{"compound": "TiLaRbO4", "space_group": "P4/nmm, no. 129", "method": "HSE", "net magnetic moment [μB per atom]": 0.00}
{"compound": "Sn4Sb3", "space_group": "R-3m, no. 166", "method": "r²SCAN", "net magnetic moment [μB per atom]": 0.00}